DFT results

With r2SCAN, we obtain for a Si dangling bond (backed by two Si and one Ge) with added F near the interface of HfO2/SiO2 on Si0.5Ge0.5(001) strained to Si (0.6 Å beneath interface 1 in Si0.5Ge0.5, upper (001) Si0.5Ge0.5–SiO2 interface) (remark: one site in one model; the site was built around H, so may be tight; a lower structure may be missing; not checked against measurements) a final-minus-initial energy of the passivation reaction, exchanging atoms with molecular F2, at E_F = E_v + E_g/2 of Si0.5Ge0.5 of -4.82 eV and a passivation reaction energy (negative if exothermic) from HF, releasing 1/2 H2 (Fermi level at mid-gap of Si0.5Ge0.5) of -2.00 eV.
Calculations on the reaction O-H* + O-AlCl2* → (O)2AlCl* + HCl (later ligand exchange; following O-H* + AlCl3 → O-AlCl2* + HCl; the grafted Al is bonded to one O and one OH of the surface) on OH/H-terminated Si(100)-(2×1), one of each per dimer, with all OH groups on the same side of the dimer row (lateral cell area of 1.18 nm²) with transition-state theory on ωB97M-V//r2SCAN+rVV10 (remark: r2SCAN+rVV10 missed its lab check on barriers; the products lie above the transition state) yield a base-10 logarithm of the barrier-crossing rate constant in s⁻¹ at 100 °C of -1.0, a base-10 logarithm of the barrier-crossing rate constant in s⁻¹ at 200 °C of 1.9, a base-10 logarithm of the barrier-crossing rate constant in s⁻¹ at 300 °C of 3.8 and a base-10 logarithm of the barrier-crossing rate constant in s⁻¹ at 400 °C of 5.2.
With LDA, we obtain for wurtzite Al0.75Sc0.25N with Gd on 4.17% of the cation sites (stress-free, one quasi-random Al34Sc12Gd2N48 cell, single domain) (remark: not checked against measurements) a piezoelectric tensor element e33 of 2.44 C/m2, a piezoelectric tensor element e31 of -0.77 C/m2, a piezoelectric tensor element e15 of -0.33 C/m2 and a substrate-clamped piezoelectric coefficient (e31,f) of -2.22 C/m2.
Calculations on a vacuum-separated Hf0.5Zr0.5O2 (110) slab containing 8 cation planes and constructed from the non-centrosymmetric orthorhombic structure (space group Pca2_1) ([001] polar axis, Hf and Zr on alternating atomic planes, HF adsorbed on both surfaces at 1 per 37 Å² each) with PBEsol on r2SCAN+rVV10 geometries (remark: not checked against measurements; sensitive to the arrangement of H) yield an unsigned vacuum potential jump ΔV_vac between opposite faces of 0.00 eV.
With harmonic transition-state theory on rev-vdW-DF2, we obtain for the reaction NH3* + O* → NH2* + OH* on the Ru(10-15) surface (remark: this method missed its lab check on barriers) a base-10 logarithm of the per-site forward rate constant in s⁻¹ at 200 °C and unit coverages of 3.1, a base-10 logarithm of the per-site forward rate constant in s⁻¹ at 300 °C and unit coverages of 4.7, a base-10 logarithm of the per-site forward rate constant in s⁻¹ at 400 °C and unit coverages of 5.8 and a 300 °C reverse rate constant per site at unit coverages, log10(k/s⁻¹) of 3.4.
Calculations on the (33-1)/(1 1 13) asymmetric tilt interface between two fcc Al grains in the Σ3 misorientation about [1-10] with r2SCAN (remark: a lower structure may exist) yield a minimum Al-Al internuclear distance of 2.70 Å.
Calculations on the reaction O-H* + SiH3Cl → O-SiH2Cl* + H2 on amorphous Al2O3 film surface with an areal OH density of 7.2/nm² (slab cell with a surface area of 1.11 nm²) with HSE06-D3(BJ)//r2SCAN+rVV10 (remark: not checked against measurements; one patch of a glass that a learned potential made; other bonds change too; the slab has a lower form) yield a ΔE, separated reactants → adsorbed products of -1.28 eV, a ΔE, separated reactants → separated products of -1.20 eV and a product desorption energy of 0.08 eV.
Calculations on the reaction H2* + Br* → HBr* + H* on Si-terminated C54-TiSi2(111) with optB88-vdW//rev-vdW-DF2 (remark: the same calculation in rev-vdW-DF2 missed its lab check; DFT didn't follow the whole path) yield an E_a relative to separately adsorbed reactants of 1.00 eV.
With one-shot HSE06 on r2SCAN+rVV10 orbitals and geometries, we obtain for a vacuum-separated HfO2 (001) slab containing 6 cation planes and constructed from the non-centrosymmetric orthorhombic structure (space group Pca2_1) (polar axis c, 1×2 cell, with 2 × (OH⁻ added on the positive face and H⁺ added on the negative face), doped with 1 La for Hf and 1 interstitial H per 52 Å² cell, dopants in the outermost cation layer at the polarization's negative face) (remark: not checked against measurements) a ΔE_sol (host + hexagonal La2O3 + H2O → doped host + monoclinic HfO2) of -2.183 eV per La.
Calculations on the reaction O-H* + AlMe3 → O-AlMe2* + CH4 (first ligand exchange) on α-cristobalite SiO2(101) surface with a single-silanol density of 4.9 nm⁻² (lateral cell area of 1.63 nm²) with r2SCAN+rVV10 (remark: this method missed its lab check on barriers) yield an activation barrier from the adsorbed state of 0.49 eV, a ΔE_TS with reactants at infinite separation as reference of -0.62 eV and a reverse activation barrier measured from the adsorbed final state of 2.01 eV.
With r2SCAN-D4//ωB97X-D3(BJ), we obtain for the gas-phase reaction e + Os(OH)2 → OH⁺ + Os(OH) + 2e (remark: not checked against measurements; a ground state's spin is unsure) a thermochemical threshold at 0 K of 17.35 eV.
With HSE06, we obtain for O_i in a-In-Ga-Zn-O (In:Ga:Zn = 1:4:1) (site geometry at q = 0: peroxide, O(1)–Ga 1.95, 2.09 Å, O(2)–Ga 1.92, 1.96 Å, E_F = E_C, ½O2 reference) (remark: a learned potential made the glass; not checked against measurements, and a related check on crystals missed; a single hole may be bound too weakly; one site in one model) a defect formation energy E^f[X^q] for q = -1 of 0.03 eV.
Calculations on B2 MgLa (Pm-3m) (r2SCAN-relaxed structure) with r2SCAN with spin–orbit coupling + Boltzmann transport with a constant mean free path (remark: the same calculation in r2SCAN missed its lab check) yield an ordinary Hall coefficient R_0 in the weak-field limit at 295 K (negative for electron-like carriers) of -1.18 ×10⁻¹⁰ m³/C.
Calculations on an O atom (bonded to 4 In; 2.67 Å from the defect) at interstitial H (charge -1; as H on metal; nearest metals In at 1.8 Å, Zn at 2.0 Å, In at 2.8 Å, In at 2.9 Å and Ga at 2.9 Å) in amorphous indium gallium zinc oxide with an atomic ratio of In:Ga:Zn = 2:1:1 with HSE06 on r2SCAN geometries (remark: such values missed their lab check; a learned potential made the glass; usually not the lowest form at this charge) yield a nuclear quadrupole coupling constant C_Q of ¹⁷O of -1.07 MHz.
With HSE06, we obtain for a normal Si–Si bond in the vicinity of the Si(001)-SiO2 interface (model no. 2) (1.9 Å into the Si from interface 1, at a site bonded to 2 O + 2 Si) (remark: one site in one model) a net magnetic moment (spin only) in charge state +1 of 1 μB, a R_min(Si-Si) across the vacancy (charge +1) of 2.73 Å and a largest atomic Hirshfeld spin population, on Si, charge state +1 of 0.23 μB.
Calculations on the gas-phase reaction MoF6 + C6H5OH → Mo(OC6H5)F5 + HF (second reactant: a molecular model of a phenolic hydroxyl; surface modeled: an oxidised carbon mask, or a resist) with transition-state theory with Eckart tunneling on ωB97M-V//ωB97X-D3(BJ) (remark: not checked against measurements) yield a log₁₀ reaction probability per collision (100 °C, high-pressure limit) of -13.5, a log₁₀ reaction probability per collision (200 °C, high-pressure limit) of -11.9, a log₁₀ reaction probability per collision (300 °C, high-pressure limit) of -10.9 and a log₁₀ reaction probability per collision (400 °C, high-pressure limit) of -10.1.